Calculated properties

crystal & space group & theory & remark & heat of formation [eV atom⁻¹] & lab value \\
\hline
HfSeTe & P21/m & rev-vdW-DF2 & - & -1.07 & - \\
FeMn$_2$Sn$_3$ & Cmmm & PET-OMat-S (machine-learned potential) & - & -0.03 & - \\
As$_4$MnRh$_3$ & Pm & MACE-MPA-0 (machine-learned potential) & - & -0.43 & - \\
AsCsSb$_2$Zn$_4$ & P4/mmm & PET-OMat-S (machine-learned potential) & - & -0.21 & - \\
Ge$_3$NiY$_2$ & P6/mmm & PET-OMat-S (machine-learned potential) & - & -0.76 & - \\
CaCl$_6$In$_2$Pb & R3 & r2SCAN & - & -1.59 & - \\
Sc6Ru3Pt2 & Immm & r2SCAN+SOC & - & -0.83 & - \\
AlBaIn$_2$Mn & P4/mmm & HSE06 & doubtful: it includes the strain energy of another functional's geometry & 0.21 & - \\
IrSn & P2$_1$/c & HSE06 & - & -0.20 & - \\
B$_4$Mo$_3$V & P$\bar{1}$ & PBEsol & - & -0.63 & - \\
MgCdSn2O4 & Pmm2 & rev-vdW-DF2 & - & -1.54 & - \\
MoS$_4$Ta & P$\bar{6}$m2 & rev-vdW-DF2 & - & -1.10 & - \\
LaO$_6$Ru$_2$Sc & R3 & PBEsol & - & -2.08 & - \\
O$_{12}$Sc$_6$W & R$\bar{3}$ & PBEsol & - & -3.38 & formation enthalpy -6577.2 kJ/mol \\
IrLiS$_2$ & P$\bar{3}$m1 & r2SCAN+D3(BJ) & - & -0.97 & - \\
TaNb2VN4 & Pmm2 & LAK & - & -1.25 & - \\
Mo$_2$Se$_2$Te$_4$V & P3m1 & LDA & doubtful: it includes the strain energy of another functional's geometry & -0.40 & - \\
Al$_3$B$_2$NP$_4$ & R3m & HSE06 & - & -0.45 & - \\
CuRuTi & I4mm & AM05 & - & -0.21 & - \\
FeMnNbSc & F$\bar{4}$3m & PBEsol & - & -0.09 & - \\
Se$_6$Sn$_2$Zr & P$\bar{3}$m1 & rev-vdW-DF2 & - & -0.68 & - \\
LaPt$_5$ & P6/mmm & PET-OMat-S (machine-learned potential) & - & -0.79 & - \\
CoGeNi$_3$Si$_3$ & Pm & r2SCAN+rVV10 & doubtful: it includes the strain energy of another functional's geometry & -0.43 & - \\
CuFSeSr & P4/nmm & HSE06 & - & -2.23 & - \\
Ga$_4$Rh$_2$Sc & R$\bar{3}$m & rVV10 & doubtful: it includes the strain energy of another functional's geometry & -0.57 & - \\
AsIn$_6$N$_5$ & P31m & SevenNet-l3i5 (machine-learned potential) & - & 0.10 & - \\
Co$_3$Fe$_3$MnPt & P4mm & LDA & not the ground state; doubtful & -0.03 & - \\
CdHg$_3$S$_4$ & Amm2 & PBEsol & - & -0.28 & - \\
BiF$_6$Tl & R$\bar{3}$ & SevenNet-l3i5 (machine-learned potential) & - & -1.97 & - \\
Ba$_2$Bi$_2$Mg & Cmc2$_1$ & PET-OMat-S (machine-learned potential) & - & -0.79 & - \\
AlGaNb$_6$ & Amm2 & SevenNet-0 (machine-learned potential) & - & -0.16 & - \\
nickel germanide & I4/mmm & RPA@r2SCAN & - & -0.11 & - \\